We ran VASP (PBE) on 0.65-micron-thick Al$_{3}$InP$_{4}$ with 1E15/cm³ doping and found that its breakdown voltage is 42.1 V and its electrons' ionisation threshold is 2.89 eV.
When a 30 µm thick 3C-AlN layer doped at 2 × 10¹⁵ cm⁻³ is calculated with VASP (PBE), the breakdown voltage is 6140 V, the log10 of the tunnelling current at breakdown is -14.1 A/cm², the field at which electrons ionise 10⁴ times per cm is 24.6 MV/cm and the holes' ionisation threshold is 3.97 eV.
We ran VASP (PBE) on a 3C-C layer (10 µm, 5e16 cm⁻³ doping) and found that its breakdown voltage is 425 V, its field at which electrons ionise 10⁴ times per cm is 5.71 MV/cm, its electrons' drift velocity at breakdown is 1.60 10⁷ cm/s and its holes' ionisation threshold is 6.28 eV.
When a 4 µm thick 3C-BN layer doped at 4 × 10¹⁵ cm⁻³ is calculated with VASP (PBE), the breakdown voltage is 1540 V, the peak field at breakdown is 4.05 MV/cm and the holes' ionisation threshold is 6.45 eV.